* CO2 in Pa-3: rVV10 ΔH_f -1.4 eV/atom